Calculated properties

We ran HISS on a (001) film of Sc2ZrN3 (slab thickness ca. 10 Å, Miller indices {110} in the underlying cubic lattice, Al substitution at the outermost Sc positions) and found that its work function Φ is 4.36 eV.
When a (0001)-oriented rhombohedral Ta4Mo surface (R-3m) (14.1 Å thick) is calculated with DFT (PBEsol), the work function Φ is 3.76 eV.